Computed values

clean hexagonal La₂O₃(0001) surface after substitution of 0.8 O nm⁻² by 2 Cl each, periodic surface cell, 1.20 nm² in area / r²SCAN+rVV10 (remark: from a provisional projection) / ICOHP(Cl-La), mean for added Cl bonded to 3 La -2.20 eV / average Cl–La ICOBI of added Cl atoms coordinated to 3 La 0.34